Computed values

Q: What does transition-state theory on rev-vdW-DF2//r2SCAN+rVV10 give for the reaction C4H9O2* + H2 → C4H10O2 + H* at a full inhibitor layer of butanal (bound by butanal + H* → C4H9O*; 3.0 per nm²) on hydroxylated monoclinic ZrO2(-111), with 4.5 bridging OH per nm² (1.33 nm² cell, gas at 10 Pa) (remark: r2SCAN+rVV10 missed its lab check on layers' densities and losses; the reference surface relaxed to a lower form)?
A: The log10 of the net rate per site in s⁻¹, ignoring competing reactions (150 °C) is -22.1, the log10 of the net rate per site in s⁻¹, ignoring competing reactions (250 °C) is -16.3, the log10 of the net rate per site in s⁻¹, ignoring competing reactions (350 °C) is -12.4 and the log10 of the net rate per site in s⁻¹, ignoring competing reactions (450 °C) is -9.6.

Task: estimate the transition-state theory on r2SCAN+rVV10 result for the reaction O-H* + Hf(OtBu)4 → O-Hf(OtBu)3* + tBuOH (Hf(OtBu)4 = tetrakis(tert-butoxo)hafnium) at a full inhibitor layer of acetylacetone (enol) (bound by Hacac + OH* → C5H7O2* + H2O; 3.3 per nm²), less one molecule per cell, on amorphous HfO2 surface bearing 6.7 OH groups per nm² (1.19 nm² slab cell, gas phase at 10 Pa) (remark: not checked against measurements; a surface atom is drawn up, over an unknown barrier; an unconfirmed saddle; crowded by its periodic images; one patch of a glass that a learned potential made; with estimated vibrations).
Answer: log10 of the net rate per site in s⁻¹, ignoring competing reactions (150 °C) -21.0, log10 of the net rate per site in s⁻¹, ignoring competing reactions (250 °C) -18.5 and log10 of the net rate per site in s⁻¹, ignoring competing reactions (350 °C) -16.9

Q: What does transition-state theory on r2SCAN+rVV10 give for the reaction O-H* + MoF6 → O-MoF5* + HF at a full inhibitor layer of (dimethylamino)trimethylsilane (bound by SiMe3(NMe2) + H* → SiC3H9* + C2H7N; 2.7 per nm²), less one molecule per cell, on amorphous Al2O3 surface bearing 7.2 OH groups per nm² (1.11 nm² slab cell, gas phase at 10 Pa) (remark: not checked against measurements; one patch of a glass that a learned potential made; the slab has a lower form; with estimated vibrations)?
A: The log10 of the net rate per site in s⁻¹, ignoring competing reactions (250 °C) is 2.9, the log10 of the net rate per site in s⁻¹, ignoring competing reactions (400 °C) is 2.1 and the log10 of the net rate per site in s⁻¹, ignoring competing reactions (550 °C) is 1.6.

Task: estimate the transition-state theory on r2SCAN+rVV10 result for the reaction C5H4N* + H2 → pyridine + H* at a full inhibitor layer of pyridine (bound by pyridine → C5H4N* + ½ H2; 4.7 per nm²) on Cu(111) (clean surface) (1.48 nm² slab cell, gas phase at 10 Pa) (remark: this method missed its lab check on layers' densities and losses).
Answer: log10 of the net rate per site in s⁻¹, ignoring competing reactions (150 °C) -4.8, log10 of the net rate per site in s⁻¹, ignoring competing reactions (250 °C) -3.4, log10 of the net rate per site in s⁻¹, ignoring competing reactions (350 °C) -2.3 and log10 of the net rate per site in s⁻¹, ignoring competing reactions (450 °C) -1.6

Q: What does transition-state theory on HSE06-D3(BJ)//r2SCAN+rVV10 give for the reaction N-H* + ZrCp(NMe2)3 → N-Zr(C5H5)(NMe2)2* + HNMe2 (ZrCp(NMe2)3 = (cyclopentadienyl)tris(dimethylamido)zirconium) on amorphous Si3N4 with 4.3×10¹⁴ cm⁻² NH2 and 4.3×10¹⁴ cm⁻² NH (1.16 nm² slab cell, gas phase at 10 Pa) (remark: r2SCAN+rVV10 missed its lab check on sticking probabilities; its edge-sharing tetrahedra may be unusually reactive; one patch of a glass that a learned potential made; the slab has a lower form)?
A: The log10 of the net rate per site in s⁻¹, ignoring competing reactions (150 °C) is 3.7, the log10 of the net rate per site in s⁻¹, ignoring competing reactions (250 °C) is 2.4, the log10 of the net rate per site in s⁻¹, ignoring competing reactions (350 °C) is 1.3 and the log10 of the net rate per site in s⁻¹, ignoring competing reactions (450 °C) is 0.6.

Q: What does transition-state theory on optB88-vdW//r2SCAN+rVV10 give for the reaction O-H* + Ru(C6H6)(chd) → O-Ru(C6H6)(chd·H)* (Ru(C6H6)(chd) = (benzene)(1,3-cyclohexadiene)ruthenium) on amorphous TiO2 surface bearing 4.1 OH groups per nm² (1.46 nm² slab cell, gas phase at 10 Pa) (remark: r2SCAN+rVV10 missed its lab check on sticking probabilities; a lower path may exist; one patch of a glass that a learned potential made; the product can fall back, so it assumes a further step that takes 1 s)?
A: The log10 of the net rate per site in s⁻¹, ignoring competing reactions (150 °C) is 2.2, the log10 of the net rate per site in s⁻¹, ignoring competing reactions (250 °C) is -0.9, the log10 of the net rate per site in s⁻¹, ignoring competing reactions (350 °C) is -3.3 and the log10 of the net rate per site in s⁻¹, ignoring competing reactions (450 °C) is -5.0.

Q: What does transition-state theory on rev-vdW-DF2//r2SCAN+rVV10 give for the reaction Ru(C6H6)(chd) → Ru(C6H6)* + chd (Ru(C6H6)(chd) = (benzene)(1,3-cyclohexadiene)ruthenium) at a full inhibitor layer of bis(dimethylamino)dimethylsilane (bound by SiMe2(NMe2)2 + H* → SiC4H12N* + C2H7N; 2.1 per nm²), less one molecule per cell, on amorphous SiO2 surface bearing 4.1 OH groups per nm² (1.45 nm² slab cell, gas phase at 10 Pa) (remark: not checked against measurements; from a constrained structure, not a true saddle; one patch of a glass that a learned potential made; other bonds change too; the constraint may raise the top; the reference layer relaxed to a lower form; the slab has a lower form; the true top may be higher; with estimated vibrations)?
A: The log10 of the net rate per site in s⁻¹, ignoring competing reactions (150 °C) is -36.8, the log10 of the net rate per site in s⁻¹, ignoring competing reactions (250 °C) is -30.0 and the log10 of the net rate per site in s⁻¹, ignoring competing reactions (350 °C) is -25.4.

Q: What does transition-state theory on r2SCAN+rVV10 give for the reaction C3H9Si* + H2 → C3H10Si + H* at a full inhibitor layer of (dimethylamino)trimethylsilane (bound by SiMe3(NMe2) + H* → SiC3H9* + C2H7N; 2.7 per nm²) on a-MoO3 with 4.1 OH/nm² (Mo native oxide model) (1.46 nm² slab cell, gas phase at 10 Pa) (remark: this method missed its lab check on layers' densities and losses; one patch of a glass that a learned potential made; the loss may only thin the layer; with estimated vibrations)?
A: The log10 of the net rate per site in s⁻¹, ignoring competing reactions (150 °C) is -26.2, the log10 of the net rate per site in s⁻¹, ignoring competing reactions (250 °C) is -20.7, the log10 of the net rate per site in s⁻¹, ignoring competing reactions (350 °C) is -17.0 and the log10 of the net rate per site in s⁻¹, ignoring competing reactions (450 °C) is -14.3.

Task: estimate the transition-state theory on rev-vdW-DF2//r2SCAN+rVV10 result for the reaction Hf(MeCp)2Me(OMe) → C14H19HfO* + H* (by C-H scission; Hf(MeCp)2Me(OMe) = methoxo(methyl)bis(methylcyclopentadienyl)hafnium) at a full inhibitor layer of 3-hexyne (bound by hexyne → C6H9* + ½ H2; 3.4 per nm²), less one molecule per cell, on W(110) (clean surface) (1.48 nm² slab cell, gas phase at 10 Pa) (remark: not checked against measurements; an unconfirmed saddle; assumes that the H is carried off; with estimated vibrations).
Answer: log10 of the net rate per site in s⁻¹, ignoring competing reactions (150 °C) -5.9, log10 of the net rate per site in s⁻¹, ignoring competing reactions (250 °C) -5.6 and log10 of the net rate per site in s⁻¹, ignoring competing reactions (350 °C) -5.4

Q: What does transition-state theory on HSE06-D3(BJ)//r2SCAN+rVV10 give for the reaction [C4H9S]* + MoCl5 → Cl* + [C4H9S]MoCl4 at a full inhibitor layer of butanethiol (bound by BuSH + OH* → C4H9S* + H2O; 4.1 per nm²) on amorphous WO3 with 4.1 OH per nm² (a model of tungsten's native oxide) (1.46 nm² cell, gas at 10 Pa) (remark: not checked against measurements; a lower path may exist; a structure isn't fully relaxed; an unconfirmed saddle; one patch of a glass that a learned potential made; other bonds change too; with estimated vibrations)?
A: The log10 of the net rate per site in s⁻¹, ignoring competing reactions (250 °C) is -3.7, the log10 of the net rate per site in s⁻¹, ignoring competing reactions (400 °C) is -3.0 and the log10 of the net rate per site in s⁻¹, ignoring competing reactions (550 °C) is -2.5.

Task: estimate the transition-state theory on r2SCAN+rVV10 result for the reaction RuCp2 → C10H9Ru* + H* (by C-H scission, with the H going to the surface's N; RuCp2 = bis(cyclopentadienyl)ruthenium) at a full inhibitor layer of acetylacetone (enol) (bound by Hacac → C5H7O2* + ½ H2; 3.4 per nm²) on clean (100) surface of TiN (1.78 nm² slab cell, gas phase at 10 Pa) (remark: not checked against measurements; from a constrained structure, not a true saddle; the final products' energy is unknown; with estimated vibrations).
Answer: log10 of the net rate per site in s⁻¹, ignoring competing reactions (150 °C) -57.4, log10 of the net rate per site in s⁻¹, ignoring competing reactions (250 °C) -46.3 and log10 of the net rate per site in s⁻¹, ignoring competing reactions (350 °C) -38.8

Task: estimate the transition-state theory on rev-vdW-DF2//r2SCAN+rVV10 result for the reaction Hf(NO3)4 → HfN3O10* + NO2* (in which further bonds part too) on bare TiSi2(001) in the C54 phase (1.57 nm² slab cell, gas phase at 10 Pa) (remark: this method missed its lab check on sticking probabilities; a lower, reacted state exists; a structure isn't fully relaxed; an upper limit; includes a rearrangement of the surface; its electronic state is in doubt; no saddle was found; other bonds change too; the slab has a lower form).
Answer: log10 of the net rate per site in s⁻¹, ignoring competing reactions (150 °C) 4.1, log10 of the net rate per site in s⁻¹, ignoring competing reactions (250 °C) 4.0, log10 of the net rate per site in s⁻¹, ignoring competing reactions (350 °C) 4.0 and log10 of the net rate per site in s⁻¹, ignoring competing reactions (450 °C) 4.0

Task: estimate the transition-state theory on r2SCAN+rVV10 result for the reaction N-H* + PCl3 → N-PCl2* + HCl on amorphous Si2N2O with 1.7 NH2, 3.4 OH and 3.4 NH per nm² (1.18 nm² cell, gas at 10 Pa) (remark: this method missed its lab check on sticking probabilities; its edge-sharing tetrahedra may be unusually reactive; one patch of a glass that a learned potential made; the adsorbed by-product has given its proton to another atom; the saddle covers only part of the step; the slab has a lower form).
Answer: log10 of the net rate per site in s⁻¹, ignoring competing reactions (150 °C) -6.7, log10 of the net rate per site in s⁻¹, ignoring competing reactions (250 °C) -5.6, log10 of the net rate per site in s⁻¹, ignoring competing reactions (350 °C) -4.9 and log10 of the net rate per site in s⁻¹, ignoring competing reactions (450 °C) -4.3

Task: estimate the transition-state theory on r2SCAN+rVV10 result for the reaction Ru(EtCp)2 → Ru(EtCp)* + EtCp* (Ru(EtCp)2 = bis(ethylcyclopentadienyl)ruthenium) at a full inhibitor layer of butanal (bound by butanal → C4H7O* + ½ H2; 5.9 per nm²) on Mo(110) (clean surface) (1.54 nm² slab cell, gas phase at 10 Pa) (remark: not checked against measurements; a structure isn't fully relaxed; from a constrained structure, not a true saddle; the final products' energy is unknown; with estimated vibrations).
Answer: log10 of the net rate per site in s⁻¹, ignoring competing reactions (150 °C) -96.2, log10 of the net rate per site in s⁻¹, ignoring competing reactions (250 °C) -78.1 and log10 of the net rate per site in s⁻¹, ignoring competing reactions (350 °C) -65.8

Q: What does transition-state theory on rev-vdW-DF2//r2SCAN+rVV10 give for the reaction MoCl5 → MoCl5* (between the inhibitors) at a full inhibitor layer of butanethiol (bound by BuSH → C4H9S* + ½ H2; 5.7 per nm²), less one molecule per cell, on Ru(0001) (clean surface) (1.57 nm² slab cell, gas phase at 10 Pa) (remark: not checked against measurements; from a constrained structure, not a true saddle; the adsorbed precursor is ionized, so this holds only at about one per cell; the inhibitors move aside, over an unknown barrier; the top may be a constrained point on the way into the layer; with estimated vibrations)?
A: The log10 of the net rate per site in s⁻¹, ignoring competing reactions (250 °C) is 4.1, the log10 of the net rate per site in s⁻¹, ignoring competing reactions (400 °C) is 4.1 and the log10 of the net rate per site in s⁻¹, ignoring competing reactions (550 °C) is 2.9.

Q: What does transition-state theory on ωB97M-V//r2SCAN+rVV10 give for the reaction O-H* + HfCl4 → O-HfCl3* + HCl on Si(100)-(2×1), with one OH and one H on each dimer, and every OH on the same side of the row (1.18 nm² cell, gas at 10 Pa) (remark: r2SCAN+rVV10 missed its lab check on sticking probabilities)?
A: The log10 of the net rate per site in s⁻¹, ignoring competing reactions (150 °C) is 3.9, the log10 of the net rate per site in s⁻¹, ignoring competing reactions (250 °C) is 4.1, the log10 of the net rate per site in s⁻¹, ignoring competing reactions (350 °C) is 3.8 and the log10 of the net rate per site in s⁻¹, ignoring competing reactions (450 °C) is 3.3.